* Sc3TiN4 (space group Pm-3m): PBE (remark: doubtful) D(E) averaged from about 0.4 eV below to about 0.4 eV above EF 0.171 states/eV per atom, E_mix (ref. ScN and TiN, both Fm-3m) 16.30 meV/atom
* Ba3Pd6P3Sb2As (space group Cm): PBEsol D(E) averaged from about 0.4 eV below to about 0.4 eV above EF 0.419 states/eV per atom, E_mix (ref. BaPd2PAs and BaPd2PSb, both P4mm) 5.549 meV/atom